{"compound": "α-BiFeO3", "measured": "ordered moment = 3.8 μB (for Fe, approximate)", "method": "DFT-PBEsol", "direction-averaged hole mass m_h (harmonic mean) [mₑ]": 3.083, "maximum spin magnetic moment on a single atom [μB]": 3.610}
{"compound": "Ti3VC2P2", "space_group": "P-3m1", "method": "PET-MAD-S 1.6 (machine-learned potential)", "formation energy from the elements [eV/atom]": -1.10}
{"compound": "C16H16N2S4", "space_group": "P-1", "method": "HISS", "remark": "doubtful", "direction-averaged hole mass m_h (harmonic mean) [mₑ]": 3.162}
{"compound": "Zr4HfSiN2", "space_group": "P-6m2", "system": "+2.4% biaxial strain in the (0001) plane", "method": "MACE-MPA-0 (machine-learned potential)", "volume [Å³/atom]": 17.3}